| formula | symmetry | case | functional | remark | result |
|---|---|---|---|---|---|
| Mo3S8Zr | P-6m2 | substitutional bismuth on the molybdenum site (site 2 of 2), 1 in every 9 substituted | GFN1-xTB (tight binding) | - | mean density of states in a window of roughly ±0.4 eV centred on EF 0.202 states/eV per atom |
| GdAl2Si2 | P-3m1 | neutral Al vacancy, 30-atom cell | HSE06 | - | mean density of states in a window of roughly ±0.4 eV centred on EF 0.199 states/eV per atom; degree of spin polarisation around EF 14.92 %; cell spin magnetic moment 42.83 μ_B; maximum site-projected spin moment 7.108 μ_B |
| YScIrNi | F-43m | - | r2SCAN | - | mean density of states in a window of roughly ±0.4 eV centred on EF 0.537 states/eV per atom |
| MoCoGe4 | Pmc21 | - | HSE06 | - | mean density of states in a window of roughly ±0.4 eV centred on EF 0.267 states/eV per atom |
| CoMg2MnN2Ni4 | I4/mmm | - | SCAN | not the ground state | mean density of states in a window of roughly ±0.4 eV centred on EF 0.505 states/eV per atom; degree of spin polarisation around EF -22.20 %; maximum site-projected spin moment 3.304 μ_B |
| MnPd8 | I4/mmm | neutral interstitial carbon, 27-atom supercell | SOGGA | - | mean density of states in a window of roughly ±0.4 eV centred on EF 1.075 states/eV per atom; degree of spin polarisation around EF 12.39 %; cell spin magnetic moment 14.41 μ_B; maximum site-projected spin moment 3.798 μ_B |
| Mo3B2 | P4/mbm | Y substituting for Mo (12-fold site), 4.17% Y | PBEsol | - | mean density of states in a window of roughly ±0.4 eV centred on EF 0.519 states/eV per atom |
| BaO8P2Sc | P-3m1 | substitutional silicon on the phosphorus site, 1 in every 6 substituted | PBEsol | - | mean density of states in a window of roughly ±0.4 eV centred on EF 0.694 states/eV per atom |
| Ga3Mg3Zr2 | Pmmm | neutral zirconium vacancy, 32-atom supercell | BLYP | - | mean density of states in a window of roughly ±0.4 eV centred on EF 0.379 states/eV per atom |
| Cu2Pt3 | R-3m | neutral copper vacancy, 35-atom supercell | r2SCAN | - | mean density of states in a window of roughly ±0.4 eV centred on EF 0.820 states/eV per atom |
| La2Rh3PtP4 | C222 | Fe substituting for Rh (4-fold site), 1 in 9 | PBEsol | - | mean density of states in a window of roughly ±0.4 eV centred on EF 0.491 states/eV per atom; degree of spin polarisation around EF -1.87 %; cell spin magnetic moment 2.279 μ_B; maximum site-projected spin moment 1.926 μ_B |
| C2Ga2TaTi3 | P3m1 | - | PBEsol | - | mean density of states in a window of roughly ±0.4 eV centred on EF 0.354 states/eV per atom |
| TaNbMo2 | P4/mmm | W substituting for Mo, 25% W | r2SCAN | - | mean density of states in a window of roughly ±0.4 eV centred on EF 0.712 states/eV per atom |
| CaHfMg14 | P-6m2 | - | optPBE-vdW | - | mean density of states in a window of roughly ±0.4 eV centred on EF 0.568 states/eV per atom |
| Au2PbY2 | P42/mnm | (100) facet, 4.0-Å-thick slab | HSE06 | - | mean density of states in a window of roughly ±0.4 eV centred on EF 0.512 states/eV per atom |
| GaInSb2 | R3m | - | r2SCAN | - | mean density of states in a window of roughly ±0.4 eV centred on EF 0.050 states/eV per atom |
| antiperovskite CCo3Mg | Pm-3m | - | HSE06 | - | mean density of states in a window of roughly ±0.4 eV centred on EF 0.479 states/eV per atom; degree of spin polarisation around EF -79.40 %; maximum site-projected spin moment 1.920 μ_B |
| Ta3W | P4/mmm | neutral Ta vacancy (next to 8 Ta), 32-atom cell | PBEsol | - | mean density of states in a window of roughly ±0.4 eV centred on EF 1.019 states/eV per atom |
| AsBi2SbSc4 | P2/m | neutral scandium vacancy (next to 2 As, 3 Bi and 1 Sb), 32-atom supercell | r2SCAN | - | mean density of states in a window of roughly ±0.4 eV centred on EF 0.276 states/eV per atom |
| CaCoRuSi2 | I-4m2 | - | HISS | - | mean density of states in a window of roughly ±0.4 eV centred on EF 0.337 states/eV per atom |
| AgAl | Fd-3m | substitutional germanium on the aluminum site, 1 in every 16 substituted | rMS-RPBEl | - | mean density of states in a window of roughly ±0.4 eV centred on EF 0.335 states/eV per atom |
| AuBaIn3 | I4mm | neutral gold interstitial, 25-atom supercell | r²SCAN+SOC | - | mean density of states in a window of roughly ±0.4 eV centred on EF 0.371 states/eV per atom |
| AsPdSr | P63/mmc | - | HSE12s | doubtful | mean density of states in a window of roughly ±0.4 eV centred on EF 0.342 states/eV per atom |
| Sr4CaAl9 | R-3m | Ga substituting for Al (site 1 of 3), 3.7% Ga | optB88-vdW | - | mean density of states in a window of roughly ±0.4 eV centred on EF 0.449 states/eV per atom |
| Mo3TaW8 | C2/m | neutral tungsten-on-molybdenum antisite defect (next to 1 Mo and 7 W), 36-atom supercell | r2SCAN | - | mean density of states in a window of roughly ±0.4 eV centred on EF 0.437 states/eV per atom |
| Fe2Pd6Au | Fmmm | neutral H interstitial, 27-atom cell | r²SCAN+rVV10 | - | mean density of states in a window of roughly ±0.4 eV centred on EF 0.615 states/eV per atom; degree of spin polarisation around EF -52.26 %; cell spin magnetic moment 25.28 μ_B; maximum site-projected spin moment 3.498 μ_B |
| Mg5PdZn2 | Fmmm | - | r²SCAN+SOC | - | mean density of states in a window of roughly ±0.4 eV centred on EF 0.292 states/eV per atom |
| IrNi2Sb6 | P-31m | Co substituting for Ni, 1 in 6 | PBEsol | - | mean density of states in a window of roughly ±0.4 eV centred on EF 0.390 states/eV per atom |
| B2CoN2NiY2 | P-4m2 | neutral yttrium vacancy, 32-atom supercell | optB86b-vdW | - | mean density of states in a window of roughly ±0.4 eV centred on EF 0.243 states/eV per atom |
| Cu4MgPt | F-43m | - | BEEF-vdW | - | mean density of states in a window of roughly ±0.4 eV centred on EF 0.356 states/eV per atom |
| As3Pd4SbSr2 | P-4m2 | - | r2SCAN | - | mean density of states in a window of roughly ±0.4 eV centred on EF 0.478 states/eV per atom |
| TaMo3Se7Te | P1 | As substituting for Se (site 1 of 7), 1 in 14 | optB88-vdW | - | mean density of states in a window of roughly ±0.4 eV centred on EF 0.477 states/eV per atom |